[DFT (r2SCAN)] Sr₂Ca₂MgZn₃ [Fmmm]: mean Ca–neighbor distance (14 nearest neighbors) = 3.552 Å
[DFT (r2SCAN)] SrCa₃MgZn₃ [Fmmm]: mean Ca–neighbor distance (14 nearest neighbors) = 3.488 Å